* methylated amorphous SiO2 with 2.8 Si-CH3/nm² and 1.4 OH/nm² (model of SiOCH), bis(ethylcyclopentadienyl)ruthenium adsorbed on a full inhibitor layer of HCOOH (bound by HCOOH + OH* → CHO2* + H2O; 1.4 per nm²), 1.45 nm² cell: transition-state theory on ωB97M-V//r²SCAN+rVV10 (remark: not checked against measurements; one patch of a glass that a learned potential made; the slab may have a lower form; with estimated vibrations) Arrhenius activation energy for molecular desorption (250 °C) 0.65 eV, decadic logarithm of the molecular desorption rate constant in s⁻¹ at 150 °C 10.4, decadic logarithm of the molecular desorption rate constant in s⁻¹ at 250 °C 11.9, decadic logarithm of the molecular desorption rate constant in s⁻¹ at 350 °C 12.9
* amorphous Si3N4 with 4.3 NH2 and 4.3 NH per nm², (cyclopentadienyl)trimethoxohafnium adsorbed, 1.16 nm² cell: transition-state theory on r²SCAN+rVV10 (remark: not checked against measurements; one patch of a glass that a learned potential made; the slab has a lower form) Arrhenius activation energy for molecular desorption (250 °C) 1.19 eV, lg(A/s⁻¹) for desorption of the undissociated molecule, T = 250 °C 22.6, decadic logarithm of the molecular desorption rate constant in s⁻¹ at 150 °C 8.5, decadic logarithm of the molecular desorption rate constant in s⁻¹ at 250 °C 11.2, decadic logarithm of the molecular desorption rate constant in s⁻¹ at 350 °C 13.0
* bare W(110), RuO4 adsorbed, 1.13 nm² cell: transition-state theory on rev-vdW-DF2//r²SCAN+rVV10 (remark: this method missed its lab check on desorption; a lower, reacted state exists) Arrhenius activation energy for molecular desorption (250 °C) 8.59 eV, decadic logarithm of the molecular desorption rate constant in s⁻¹ at 150 °C -84.5, decadic logarithm of the molecular desorption rate constant in s⁻¹ at 250 °C -64.9, decadic logarithm of the molecular desorption rate constant in s⁻¹ at 350 °C -51.6, decadic logarithm of the molecular desorption rate constant in s⁻¹ at 450 °C -42.1
* bare TiN(100), MoF6 adsorbed on a full inhibitor layer of aniline (bound by aniline → C6H6N* + ½ H2; 4.5 per nm²), less one molecule per cell,, 1.78 nm² cell: transition-state theory on optB88-vdW//r²SCAN+rVV10 (remark: not checked against measurements; it binds more strongly between the inhibitors; the adsorbed precursor is ionized, so this holds only at about one per cell; with estimated vibrations) Arrhenius activation energy for molecular desorption (400 °C) 1.21 eV, decadic logarithm of the molecular desorption rate constant in s⁻¹ at 250 °C 3.6, decadic logarithm of the molecular desorption rate constant in s⁻¹ at 400 °C 6.2, decadic logarithm of the molecular desorption rate constant in s⁻¹ at 550 °C 7.9
* bare ruthenium(0001), tetraisopropoxohafnium adsorbed on a full inhibitor layer of (dimethylamino)trimethylsilane (bound by SiMe3(NMe2) → SiC5H14N* + ½ H2; 1.9 per nm²), less one molecule per cell,, 1.57 nm² cell: transition-state theory on r²SCAN+rVV10 (remark: not checked against measurements; with estimated vibrations) Arrhenius activation energy for molecular desorption (250 °C) 2.40 eV, lg(A/s⁻¹) for desorption of the undissociated molecule, T = 250 °C 21.6, decadic logarithm of the molecular desorption rate constant in s⁻¹ at 150 °C -7.0, decadic logarithm of the molecular desorption rate constant in s⁻¹ at 250 °C -1.5, decadic logarithm of the molecular desorption rate constant in s⁻¹ at 350 °C 2.2
* bare copper(111), acetic acid adsorbed, 0.88 nm² cell: transition-state theory on r²SCAN+rVV10 Arrhenius activation energy for molecular desorption (250 °C) 0.59 eV, lg(A/s⁻¹) for desorption of the undissociated molecule, T = 250 °C 16.1, decadic logarithm of the molecular desorption rate constant in s⁻¹ at 150 °C 9.0, decadic logarithm of the molecular desorption rate constant in s⁻¹ at 250 °C 10.4, decadic logarithm of the molecular desorption rate constant in s⁻¹ at 350 °C 11.3, decadic logarithm of the molecular desorption rate constant in s⁻¹ at 450 °C 11.9
* bare molybdenum(110), pivalic acid adsorbed, 1.12 nm² cell: transition-state theory on r²SCAN+rVV10 Arrhenius activation energy for molecular desorption (250 °C) 2.15 eV, lg(A/s⁻¹) for desorption of the undissociated molecule, T = 250 °C 18.6, decadic logarithm of the molecular desorption rate constant in s⁻¹ at 150 °C -7.0, decadic logarithm of the molecular desorption rate constant in s⁻¹ at 250 °C -2.1, decadic logarithm of the molecular desorption rate constant in s⁻¹ at 350 °C 1.2, decadic logarithm of the molecular desorption rate constant in s⁻¹ at 450 °C 3.6
* amorphous Al2O3 with 7.2 OH per nm², MoO2Cl2 adsorbed on a full inhibitor layer of benzotriazole (bound by benzotriazole + OH* → C6H4N3* + H2O; 3.6 per nm²), less one molecule per cell,, 1.11 nm² cell: transition-state theory on HSE06-D3(BJ)//r²SCAN+rVV10 (remark: not checked against measurements; one patch of a glass that a learned potential made; the slab has a lower form; with estimated vibrations) Arrhenius activation energy for molecular desorption (400 °C) 1.33 eV, decadic logarithm of the molecular desorption rate constant in s⁻¹ at 250 °C 5.5, decadic logarithm of the molecular desorption rate constant in s⁻¹ at 400 °C 8.4, decadic logarithm of the molecular desorption rate constant in s⁻¹ at 550 °C 10.2
* (-111) facet of monoclinic HfO2 bearing 2.3 terminal and 2.3 bridging hydroxyl (OH) groups per square nanometer, tetrakis(dimethylamido)hafnium adsorbed, 1.31 nm² cell: transition-state theory on ωB97M-V//r²SCAN+rVV10 (remark: not checked against measurements) Arrhenius activation energy for molecular desorption (250 °C) 3.16 eV, decadic logarithm of the molecular desorption rate constant in s⁻¹ at 150 °C -12.4, decadic logarithm of the molecular desorption rate constant in s⁻¹ at 250 °C -5.2, decadic logarithm of the molecular desorption rate constant in s⁻¹ at 350 °C -0.3, decadic logarithm of the molecular desorption rate constant in s⁻¹ at 450 °C 3.2
* bare cobalt(0001), (cyclopentadienyl)tris(dimethylamido)hafnium adsorbed, 0.84 nm² cell: transition-state theory on r²SCAN+rVV10 (remark: crowded by its periodic images) Arrhenius activation energy for molecular desorption (250 °C) 2.00 eV, lg(A/s⁻¹) for desorption of the undissociated molecule, T = 250 °C 22.6, decadic logarithm of the molecular desorption rate constant in s⁻¹ at 150 °C -1.2, decadic logarithm of the molecular desorption rate constant in s⁻¹ at 250 °C 3.3, decadic logarithm of the molecular desorption rate constant in s⁻¹ at 350 °C 6.4, decadic logarithm of the molecular desorption rate constant in s⁻¹ at 450 °C 8.6